Calculated properties

r2SCAN+rVV10//rev-vdW-DF2 gives the reaction Ti(CH3)Cl3* → Ti(CH2)Cl3* + H* on Al-terminated γ-TiAl(110) precovered with 8.8 H per nm² (supercell area of 1.37 nm²) (remark: the same calculation in rev-vdW-DF2 missed its lab check on clean surfaces' barriers; the energy of spin polarization is rev-vdW-DF2's; the slab's lower magnetic state isn't used) an activation energy from the adsorbed reactant of 1.35 eV.

r2SCAN+rVV10 predicts that a Si atom (in C4H13N2Si; bonded to H and 2 N, and to N of the surface) of the adsorbed product of the step N-SiH2(NEt2)* + NH2 → N-SiH(NH2)(NEt2)* + H (earlier: SiH2(NEt2)2 binds at N-H and loses NEt2 as HNEt2) on β-Si3N4(0001) slab terminated by 6.0 NH2 and 6.0 NH per square nanometer of surface (coverage = 0.67/nm2) (remark: the product may have lower forms) has a Si-H bond distance of 1.49 angstrom, a minimum bond distance r_min(Si–N) of 1.72 angstrom, a longest Si–N bond length of 1.73 angstrom, a Si–N bond length to the surface of 1.70 angstrom and a z − z(top heavy atom of the adsorbate-free surface) of 1.5 angstrom.

GGA-PBEsol gives Ge diffusing along a symmetric Σ5 (310)[001] tilt boundary in BCC molybdenum (remark: the same calculation in r2SCAN missed its lab check) a segregation energy relative to the most stable site in bulk Mo (negative = favourable) of -0.54 eV.

HSE06 ΔSCF on r2SCAN+rVV10 geometries predicts that an O atom (in CH3O2; bonded to C, and to Si of the surface) of reacted HCOOH (turned into CH3O2 (with H from the slab, on Si)) on H–Si(110) (one Si–H bond per top-layer atom) (coverage = 0.80/nm2) (remark: not checked against measurements; other products may be lower) has an EB(O 1s) − EB(O 1s, O bonded to C in HCOOH gas) of -2.50 eV.